a C vacancy near the interface of SiO2 on the polar faces of 4H-SiC (model 3) (1.2 Å into the 4H-SiC from interface 1, the Si face, (0001), of 4H-SiC against SiO2, at a site bonded to 4 Si) was studied in hybrid DFT (HSE06) (remark: one site in one model; a metastable level; the defect moves or rebonds away from this site; this method missed its lab check), where its thermodynamic charge-state transition energy (+2/+1) measured from the valence band top of 4H-SiC equals 1.51 eV, its +2/+1 transition level below the CBM of 4H-SiC equals 1.63 eV, its (+2/+1) charge transition level above the VBM of amorphous SiO2 equals 4.02 eV, its E_CBM(a-SiO2) − ε(+2/+1) equals 3.46 eV, its thermodynamic charge-state transition energy (+1/0) measured from the valence band top of 4H-SiC equals 1.20 eV and its +1/0 transition level below the CBM of 4H-SiC equals 1.94 eV.